First-principles data

DFT-r2SCAN gives an O atom (bonded to 2 In, 1 Ga and 1 Zn; 3.22 Å from the defect) at an O vacancy (charge +2; the missing O was bonded to 1 In, 2 Ga and 1 Zn; nearest metals In at 2.4 Å, Ga at 2.5 Å, Zn at 2.7 Å, Ga at 2.8 Å and Zn at 3.2 Å) in amorphous In-Ga-Zn oxide (In:Ga:Zn = 1:4:1) (remark: not checked against measurements; a learned potential made the glass; includes a lasting rearrangement of the glass; without the cell's charged background, about 0.2 eV higher per unit of positive charge; with the core hole its sign may differ) an O 1s BE shift (initial state only) vs. mean O BE of the defect-free film of -0.11 eV and a ΔE_B(O 1s, initial state) with respect to the same site in the defect-free cell of 0.18 eV.

DFT-r2SCAN predicts that an O atom (bonded to 3 In; 3.63 Å from the defect) at an O vacancy holding two H (charge +2; as one H on metal and a hydroxyl; the missing O was bonded to 2 In and 1 Zn; nearest metals Zn at 1.9 Å, In at 2.3 Å, In at 2.5 Å, Zn at 2.7 Å and In at 3.4 Å) in amorphous In-Zn oxide (In:Zn = 5:1) (remark: not checked against measurements; a learned potential made the glass; without the cell's charged background, about 0.2 eV higher per unit of positive charge; with the core hole its sign may differ) has an O 1s BE shift (initial state only) vs. mean O BE of the defect-free film of 0.27 eV and a ΔE_B(O 1s, initial state) with respect to the same site in the defect-free cell of 0.23 eV.

DFT-r2SCAN gives an O atom (bonded to 2 In and 2 Ga; 3.11 Å from the defect) at an O vacancy holding one H (charge -1; as H on metal; the missing O was bonded to 1 In, 1 Ga and 1 Zn; nearest metals In at 1.7 Å, Ga at 1.8 Å, Ga at 2.7 Å, Ga at 3.1 Å and In at 3.7 Å) in amorphous multicomponent oxide with In, Ga and Zn cations in a mole ratio of 3:2:1 (remark: not checked against measurements; a learned potential made the glass; metals trap two of the electrons, and in HSE06 such forms are almost never as stable as charge +1; includes a lasting rearrangement of the glass; without the cell's charged background, about 0.2 eV higher per unit of positive charge; with the core hole its sign may differ) an O 1s BE shift (initial state only) vs. mean O BE of the defect-free film of -0.11 eV and a ΔE_B(O 1s, initial state) with respect to the same site in the defect-free cell of 0.02 eV.

DFT-r2SCAN gives an O atom (bonded to 2 Ga and 1 Zn; 3.47 Å from the defect) at an O vacancy (charge +2; the missing O was bonded to 2 Ga and 1 Zn; nearest metals Zn at 2.6 Å, Zn at 3.0 Å, Ga at 3.1 Å, Ga at 3.2 Å and Ga at 3.6 Å) in a-Ga-Zn-O (cation ratio Ga:Zn = 2:1) (remark: not checked against measurements; a learned potential made the glass; without the cell's charged background, about 0.2 eV higher per unit of positive charge; with the core hole its sign may differ) an O 1s BE shift (initial state only) vs. mean O BE of the defect-free film of 0.55 eV and a ΔE_B(O 1s, initial state) with respect to the same site in the defect-free cell of 0.28 eV.